Simulation summary

gallium(III) antimonide in F4̄3m, no. 216, tensile axis ∥ [210], all other σij = 0 by DFT (r2SCAN) → volume change (at 1% tensile strain) 0.5 %, volume change (at 2.5% tensile strain) 1.3 %, volume change (at 5% tensile strain) 2.5 %, volume change (at 7.5% tensile strain) 3.8 %, volume change (at 10% tensile strain) 5.1 %, volume change (at 12.5% tensile strain) 6.1 %
ruthenium metal in P6₃/mmc, no. 194, ordered alloy with Se on 1 of 16 Ru sites, neutral Ru15Se cell of symmetry Pm, in tension along [0001], other stresses relaxed by DFT (r2SCAN) (remark: run without spin, though a magnetic state lies lower at the highest stress; the cell distorts with no load, and only one orientation of that was followed) → volume change (at 11.2% tensile strain) 6.6 %, volume change (at 12.5% tensile strain) 7.3 %
titanium monoaluminide in P4/mmm, no. 123, L1_0 phase strained along the normal of (110) with the in-plane dimensions held fixed by DFT (r2SCAN) (remark: past the first instability in r2SCAN) → volume change (at 12% tensile strain) 12.0 %, volume change (at 15% tensile strain) 15.0 %, volume change (at 18% tensile strain) 18.0 %, volume change (at 21% tensile strain) 21.0 %, volume change (at 24% tensile strain) 24.0 %, volume change (at 27% tensile strain) 27.0 %